DFT results

Within HSEsol, Ta2PtAg3 (R-3m) is found to have a volume of 16.7 Å3/atom.

Within r²SCAN, AuInPd2 (P4/mmm) (remark: doubtful) is found to have a Fermi velocity averaged over the Fermi surface of 8.477 10⁵ m/s.